Calculated properties

Compound  Symmetry  Method  net magnetization [Bohr magnetons per atom]
rhombohedral Mg2GaCr3S8  R-3m  r²SCAN  0.0
orthorhombic Ta3SiC  Pnma  r²SCAN  0.0
Li3PaO4  I4/mmm  r²SCAN  0.0
GeMoO4  I41md  r2SCAN+U  0.3